DFT results

crystal & system & method & remark & ΔWF upon coating (vacuum-level offset, band bending not included) [eV] \\
\hline
bare wurtzite ZnO(10$\bar{1}$0) & ordered monolayer of the thiol C7H8S (R-SH → RS* + H*, R = benzyl, H* on a surface anion), grafting density 2.98 molecules/nm², 1 per simulation cell & r2SCAN+rVV10 on rev-vdW-DF2 geometries & this kind of calculation missed its lab check; such changes were mostly too negative & -1.02 \\
clean rutile SnO$_{2}$ (110) surface & ordered monolayer of the amine C4H11N (R-NH2 → RNH2*, R = butyl), grafting density 3.11 molecules/nm², 2 per simulation cell & optB88-vdW on rev-vdW-DF2 geometries & this kind of calculation missed its lab check; sensitive to the slab's thickness; such changes were mostly too negative & -2.41 \\
bare tetragonal SrTiO3(001), TiO2-ended & ordered monolayer of the thiol C4H10S (R-SH → RS* + H*, R = butyl, H* on a surface anion), grafting density 3.3 molecules/nm², 1 per simulation cell & BEEF-vdW on rev-vdW-DF2 geometries & this kind of calculation missed its lab check; such changes were mostly too negative & 0.34 \\
fully OH-capped 4H-SiC(0001) surface, one OH per topmost Si & ordered monolayer of the aminosilane C15H35NOSi (O-H* + R-SiMe2(NMe2) → O-SiMe2R* + HNMe2, R = 11-hydroxyundecyl), grafting density 2.44 molecules/nm², 1 per simulation cell & r2SCAN+rVV10 on rev-vdW-DF2 geometries & this kind of calculation missed its lab check; on the hexagonally stacked one of this polytype's two terraces; such changes were mostly too negative; the uncoated slab has two close forms, which differ in work function & 0.63 \\